Computed values

reaction CH3C(CH2)CHC(CH3)CH2O* → dmpd* + O* on Ru(10-11), dmpd: 2,4-dimethylpentadienyl / harmonic transition-state theory on RPBE//rev-vdW-DF2 / lg(k_fwd/s⁻¹) at 200 °C: 7.0 / lg(k_fwd/s⁻¹) at 300 °C: 8.1 / lg(k_fwd/s⁻¹) at 400 °C: 8.9 / common logarithm of the rate constant of the back reaction in s⁻¹ per site, at 300 °C and unit coverages: -3.0